Calculated properties

GGA-PBEsol predicts that Li6AsBi (space group P-6m2) has a G_H of 24.61 GPa, an E_VRH of 58.29 GPa, an elastic constant C11 of 74.73 GPa, an elastic constant C12 of 19.65 GPa and an elastic constant C13 of 1.89 GPa. PET-OMAD-S (machine-learned potential) predicts that In4PN2Sb (space group Pm) has a G_H of 30.71 GPa, an E_VRH of 81.37 GPa, a highest Gamma-point phonon wavenumber of the calculated cell of 490.8 1/cm, a mixing enthalpy with respect to Pmm2 In₄N₃Sb and Pmm2 In₄P₃Sb of 21.47 meV per atom, a ν_H of 0.325 and a polycrystalline P-wave velocity of 4.355 km s⁻¹. PET-MAD-S 1.6 (machine-learned potential) gives NaAgSe (space group No. 194) a G_H of 12.69 GPa, an E_VRH of 33.89 GPa, an elastic constant C11 of 83.70 GPa, an elastic constant C12 of 57.05 GPa, an elastic constant C13 of 17.32 GPa and an elastic constant C33 of 27.99 GPa. PET-OMAD-S+D3(BJ) (machine-learned potential) gives W₂SnS₃Se₃ (space group No. 8) a G_H of 33.20 GPa, an E_VRH of 84.08 GPa and a ν_H of 0.266. PET-OMat-S+D3(BJ) (machine-learned potential) gives ordered Mg₀.₂₅Hg₀.₇₅S (space group No. 121) a G_H of 17.27 GPa, an E_VRH of 47.06 GPa, an elastic constant C11 of 69.65 GPa, an elastic constant C12 of 51.12 GPa, an elastic constant C13 of 50.49 GPa and an elastic constant C33 of 69.44 GPa. MACE-MPA-0 (machine-learned potential) predicts that InGa₂N₂As (space group No. 44) (remark: doubtful: it relaxed to a cell whose proportions differ from the given one's by over 8%) has a G_H of 25.66 GPa, an E_VRH of 69.70 GPa, a ν_H of 0.358, a theoretical Vickers hardness (H_v, empirical model) of 3.874 GPa, a polycrystalline P-wave velocity of 4.387 km s⁻¹ and a transverse sound velocity v_t of the polycrystalline aggregate of 2.061 km s⁻¹. GGA-PBEsol predicts that Rb2AgAuTe2 (space group P-6m2) has a G_H of 15.53 GPa, an E_VRH of 39.60 GPa, an elastic constant C11 of 78.83 GPa, an elastic constant C12 of 40.99 GPa, an elastic constant C13 of 10.70 GPa and an elastic constant C33 of 29.00 GPa. SevenNet-l3i5 (machine-learned potential) predicts that Sc₂ZrN₃ (space group No. 71) has a G_H of 131.6 GPa, an E_VRH of 326.0 GPa, a ν_H of 0.239, a polycrystalline P-wave velocity of 8.547 km s⁻¹, a transverse sound velocity v_t of the polycrystalline aggregate of 5.008 km s⁻¹ and a θ_D^el of 726.7 K. PET-OMAD-S (machine-learned potential) gives Sr₃Zn₃Bi₂AsH₃ (space group No. 146) a G_H of 25.83 GPa, an E_VRH of 64.82 GPa, a highest Gamma-point phonon wavenumber of the calculated cell of 1240 1/cm, a mixing enthalpy with respect to P3m1 SrZnBiH and P3m1 SrZnAsH of 7.437 meV per atom, a ν_H of 0.255 and a polycrystalline P-wave velocity of 3.493 km s⁻¹. MACE-MPA-0 (machine-learned potential) gives KInCl3 (space group R3) a G_H of 5.83 GPa, an E_VRH of 15.56 GPa, an elastic constant C11 of 26.94 GPa, an elastic constant C12 of 14.95 GPa, an elastic constant C13 of 12.58 GPa and an elastic constant C33 of 15.29 GPa. PET-MAD-S 1.6 (machine-learned potential) gives Y₂ScInN₄ (space group No. 47) a G_H of 117.2 GPa, an E_VRH of 286.2 GPa, a ν_H of 0.221, a polycrystalline P-wave velocity of 7.334 km s⁻¹, a transverse sound velocity v_t of the polycrystalline aggregate of 4.388 km s⁻¹ and a θ_D^el of 608.3 K. GGA-PBEsol predicts that ordered In₀.₈Ga₀.₂As (space group No. 44) has a G_H of 28.89 GPa, an E_VRH of 74.26 GPa, a ν_H of 0.285, a theoretical Vickers hardness (H_v, empirical model) of 4.362 GPa, a polycrystalline P-wave velocity of 4.161 km s⁻¹ and a transverse sound velocity v_t of the polycrystalline aggregate of 2.280 km s⁻¹. PET-OMat-S (machine-learned potential) predicts that Hf₂NbC₃ (space group No. 164) has a G_H of 174.2 GPa, an E_VRH of 422.9 GPa, an elastic constant C11 of 471.6 GPa, an elastic constant C12 of 124.4 GPa, an elastic constant C13 of 144.5 GPa and an elastic constant C33 of 448.6 GPa. GFN1-xTB (tight binding) predicts that Nb₆Mo (space group No. 12) has a G_H of 41.96 GPa, an E_VRH of 111.5 GPa, a ν_H of 0.329, a polycrystalline P-wave velocity of 4.435 km s⁻¹, a transverse sound velocity v_t of the polycrystalline aggregate of 2.240 km s⁻¹ and a θ_D^el of 282.5 K. PET-OMat-S (machine-learned potential) predicts that CdHfN₂ (space group No. 141) has a G_H of 82.96 GPa, an E_VRH of 214.2 GPa, an elastic constant C11 of 311.9 GPa, an elastic constant C12 of 163.8 GPa, an elastic constant C13 of 119.5 GPa and an elastic constant C33 of 185.7 GPa. SevenNet-l3i5 (machine-learned potential) predicts that CsAgC2 (space group P4/mmm) has a G_H of 13.83 GPa, an E_VRH of 35.59 GPa, an elastic constant C11 of 31.85 GPa, an elastic constant C12 of 14.35 GPa, an elastic constant C13 of 2.35 GPa and an elastic constant C33 of 208.2 GPa. r²SCAN predicts that EuAgTeF (space group No. 129) has a G_H of 23.40 GPa, an E_VRH of 61.20 GPa, an elastic constant C11 of 93.80 GPa, an elastic constant C12 of 32.37 GPa, an elastic constant C13 of 41.65 GPa and an elastic constant C33 of 63.89 GPa. MACE-MPA-0 (machine-learned potential) gives Zr₄ZnSnC₂ (space group No. 187) a G_H of 67.63 GPa, an E_VRH of 170.6 GPa, an elastic constant C11 of 240.7 GPa, an elastic constant C12 of 97.14 GPa, an elastic constant C13 of 61.81 GPa and an elastic constant C33 of 173.0 GPa. PET-OMAD-S+D3(BJ) (machine-learned potential) gives Mg₂AgAlS₄ (space group No. 121) a G_H of 18.98 GPa, an E_VRH of 52.05 GPa, an elastic constant C11 of 84.60 GPa, an elastic constant C12 of 61.13 GPa, an elastic constant C13 of 59.15 GPa and an elastic constant C33 of 79.08 GPa. SevenNet-l3i5 (machine-learned potential) predicts that AlAsO₄ (space group No. 65) has a G_H of 133.3 GPa, an E_VRH of 328.4 GPa, a ν_H of 0.232, a polycrystalline P-wave velocity of 8.804 km s⁻¹, a transverse sound velocity v_t of the polycrystalline aggregate of 5.199 km s⁻¹ and a θ_D^el of 815.1 K. PET-MAD-S 1.6 (machine-learned potential) predicts that Mg₆ZnSe₃Te₄ (space group No. 160) has a G_H of 16.11 GPa, an E_VRH of 42.81 GPa, an elastic constant C11 of 67.95 GPa, an elastic constant C12 of 30.25 GPa, an elastic constant C13 of 26.20 GPa and an elastic constant C33 of 73.52 GPa. GGA-PBEsol predicts that Ba₄ClF₇ (space group No. 6) has a G_H of 9.52 GPa, an E_VRH of 25.75 GPa, a ν_H of 0.353, a polycrystalline P-wave velocity of 2.917 km s⁻¹ and a transverse sound velocity v_t of the polycrystalline aggregate of 1.391 km s⁻¹. GGA-PBEsol predicts that SnSi4Ge2C (space group Cm) has a G_H of 48.74 GPa, an E_VRH of 123.9 GPa, a highest Gamma-point phonon wavenumber of the calculated cell of 718.8 1/cm, a mixing enthalpy with respect to Cm SnSi₆C and Cm SnGe₆C of 7.156 meV per atom, a ν_H of 0.271 and a theoretical Vickers hardness (H_v, empirical model) of 7.360 GPa. PET-OMAD-S (machine-learned potential) gives SrPtGa3 (space group I4mm) a G_H of 28.52 GPa, an E_VRH of 75.72 GPa, an elastic constant C11 of 104.6 GPa, an elastic constant C12 of 42.28 GPa, an elastic constant C13 of 62.98 GPa and an elastic constant C33 of 123.9 GPa. MACE-MPA-0 (machine-learned potential) predicts that ordered HgS₀.₂₅Se₀.₇₅ (space group No. 8) has a G_H of 12.40 GPa, an E_VRH of 33.80 GPa, a ν_H of 0.363, a polycrystalline P-wave velocity of 2.793 km s⁻¹, a transverse sound velocity v_t of the polycrystalline aggregate of 1.295 km s⁻¹ and a θ_D^el of 139.6 K. PET-OMat-S (machine-learned potential) predicts that HfTi₂N₂ (space group No. 71) has a G_H of 111.7 GPa, an E_VRH of 281.4 GPa, a ν_H of 0.259, a polycrystalline P-wave velocity of 6.532 km s⁻¹, a transverse sound velocity v_t of the polycrystalline aggregate of 3.724 km s⁻¹ and a θ_D^el of 531.5 K. PET-MAD-S 1.6 (machine-learned potential) predicts that Ca2AgCuP2 (space group P-6m2) has a G_H of 43.85 GPa, an E_VRH of 108.7 GPa, an elastic constant C11 of 160.1 GPa, an elastic constant C12 of 59.03 GPa, an elastic constant C13 of 31.37 GPa and an elastic constant C33 of 93.48 GPa. GGA-PBEsol predicts that Al₄NP₂As (space group No. 115) has a G_H of 48.82 GPa, an E_VRH of 125.5 GPa, an elastic constant C11 of 178.9 GPa, an elastic constant C12 of 55.65 GPa and an elastic constant C13 of 75.38 GPa. MACE-MPA-0+D3(BJ) (machine-learned potential) predicts that Ca2ScBiO6 (space group R-3) has a G_H of 64.62 GPa, an E_VRH of 167.1 GPa, an elastic constant C11 of 251.5 GPa, an elastic constant C12 of 119.7 GPa, an elastic constant C13 of 86.91 GPa and an elastic constant C33 of 162.9 GPa. MACE-MPA-0 (machine-learned potential) gives Ca₂MgY₃Te₃Se₃ (space group No. 8) a G_H of 26.61 GPa, an E_VRH of 67.72 GPa, a highest Gamma-point phonon wavenumber of the calculated cell of 179.9 1/cm, a mixing enthalpy with respect to R3m CaYTeSe and R3m MgYTeSe of 5.571 meV per atom, a ν_H of 0.272 and a polycrystalline P-wave velocity of 4.093 km s⁻¹. AM05 gives SnCuGe (space group F-43m) a G_H of 11.42 GPa, an E_VRH of 32.85 GPa, an elastic constant C11 of 127.3 GPa, an elastic constant C12 of 70.31 GPa, an elastic constant C44 of 5.51 GPa and a ν_H of 0.439. PET-MAD-S 1.6 (machine-learned potential) predicts that ordered GaP₀.₄Sb₀.₆ (space group No. 119) has a G_H of 36.58 GPa, an E_VRH of 90.79 GPa, an elastic constant C11 of 112.9 GPa, an elastic constant C12 of 20.79 GPa, an elastic constant C13 of 41.46 GPa and an elastic constant C33 of 92.30 GPa.